Computed values

Q: What does PET-MAD-S 1.6 (machine-learned potential) give for Pd₉HfSi₂ (space group P4/mmm, #123)?
A: The cell volume per atom is 14.7 Å3/atom.

Q: What does r²SCAN give for Ti₄Zr₂GeAs₂ (space group Amm2, #38) (+2% (001) biaxial strain)?
A: The cell volume per atom is 18.2 Å3/atom.

Task: estimate the r²SCAN result for Rb2Sc2Bi2S (space group I4/mmm).
Answer: cell volume per atom 33.4 Å3/atom

Task: estimate the PBEsol result for Os₃W (space group Pmmn, #59).
Answer: cell volume per atom 14.3 Å3/atom

Task: estimate the r²SCAN result for Au₂MgSiS₂TeSe (space group Cc, #9).
Answer: cell volume per atom 24.8 Å3/atom

Q: What does rVV10 give for Hf₄Te₃SeH₄I₄ (space group R3m, #160)?
A: The cell volume per atom is 22.8 Å3/atom.

Task: estimate the PBEsol+SOC result for SnZr₂B (space group R3̄m, #166).
Answer: cell volume per atom 18.8 Å3/atom

Task: estimate the r²SCAN result for ordered La₂PtPdAs₁.₅P₀.₅ (space group C2, #5) (+2% (001) biaxial strain).
Answer: cell volume per atom 22.7 Å3/atom